| compound | symmetry | system | functional | remark | result |
|---|---|---|---|---|---|
| YPdAs₂ (yttrium palladium arsenide) | No. 12 | neutral H interstitial (Hᵢ), 32-atom cell | TM | doubtful: the cells may differ in a second way, such as a distortion that only some of them made, so their differences needn't come from the stated change | density of states within about 0.4 eV of the Fermi level 0.563 states/eV per atom |
| SrGa3Al4 | P4/mmm | Sn substituting for Al, 1 in 16 | PBEsol | - | density of states within about 0.4 eV of the Fermi level 0.294 states/eV per atom |
| ScAsSe | No. 62 | (001) face, 9.0 Å film | PBEsol | - | ionization potential 4.53 eV |
| Ir3Ni | Pmmm | (110) surface, 4.4 Å film | HSEsol | - | density of states within about 0.2 eV of the Fermi level 0.992 states/eV per atom |
| In₃NP₂ | No. 156 | under +0.8% of biaxial strain in the (0001) plane ({111} on the underlying cubic axes) | HSE03 | - | computed gap between filled and empty levels 0.000 eV |
| Ti₂NbCo₃ intermetallic | No. 74 | neutral Co antisite on the Ti site (CoTi) (12-fold site), 24-atom cell, from the pure elements | PBEsol | - | defect formation energy 1.16 eV |
| Ta₂AuAl intermetallic | No. 123 | (110) face, 8.1 Å film | LDA | - | density of states within about 0.2 eV of the Fermi level 0.584 states/eV per atom |
| Cs₄SnPb₃Br₁₂ (cesium tin lead bromide) | No. 87 | - | mBEEF | doubtful: it includes the strain energy of another functional's geometry | energy of formation -1.51 eV per atom |
| IrCo intermetallic | No. 187 | (112̄0) face, 6.6 Å film | HSE06 | - | density of states within about 0.2 eV of the Fermi level 0.305 states/eV per atom; spin polarisation near the Fermi level 11.52 %; largest spin moment on one atom 2.355 μB |
| Cd7HgO8 | Cmmm | - | r²SCAN+D3(BJ) | - | energy of mixing from HgO and CdO in the Pnma structure 18.57 meV/atom |
| La2NiN2 | I4/mmm | - | LDA | - | density of states within about 0.4 eV of the Fermi level 0.386 states/eV per atom |
| Cu₂Sn₃ intermetallic | No. 194 | (0001) face, 6.3 Å film | LDA | - | work function 4.28 eV |
| SrRuSi₃ (strontium ruthenium silicide) | No. 107 | - | AM05 | - | density of states within about 0.4 eV of the Fermi level 0.493 states/eV per atom |
| Sn2InSbSe5 | Cmc21 | sheet, 1 layer | rVV10 | - | cleavage energy 0.88 J/m² |
| Ag₂Ba₂SeTeF₂ | No. 99 | - | r²SCAN | - | lattice constant a 4.448 Å; lattice constant c 9.616 Å |
| SrCaPtAu intermetallic | No. 216 | (110) face, 5.1 Å film | PET-OMAD-S (machine-learned potential) | - | surface energy 0.48 J/m² |
| ordered Cd₀.₂₅Zn₀.₇₅Se₀.₅Te₀.₅ | No. 160 | (112̄0) face, 6.3 Å film | HISS | - | computed smallest direct gap 2.882 eV |
| Ag₃CuIn₃ intermetallic | No. 194 | (101̄1) face, 7.6 Å film | r²SCAN | - | surface energy 0.75 J/m² |
| Si | Ia-3 | Ru substituting for Si, 1 in 64 | LDA | doubtful: it includes the strain energy of another functional's geometry | substitution energy 0.20 eV |
| Au₃Cu intermetallic | No. 194 | (101̄1) face, 10.1 Å film | PBEsol | - | density of states within about 0.2 eV of the Fermi level 0.293 states/eV per atom |
| Sc₆GeS₅ | No. 12 | - | PBEsol | - | density of states within about 0.4 eV of the Fermi level 0.432 states/eV per atom; shear modulus (Hill average) 61.84 GPa; Young's modulus (Hill average) 154.6 GPa; Poisson's ratio (Hill average) 0.250; longitudinal speed of sound in a polycrystal 6.845 km/s; transverse speed of sound in a polycrystal 3.954 km/s |
| ilmenite-type zinc metastannate | - | (112̄0) face, 8.0 Å film | MACE-MPA-0 (machine-learned potential) | - | surface energy 1.03 J/m² |
| K2NaInP2 | C2/c | neutral K vacancy, 24-atom cell, from the pure elements | MACE-MPA-0 (machine-learned potential) | - | defect formation energy 1.02 eV |
| In₄N₃P | No. 6 | - | r²SCAN | - | lattice constant a 6.010 Å; lattice constant b 3.682 Å; lattice constant c 6.432 Å |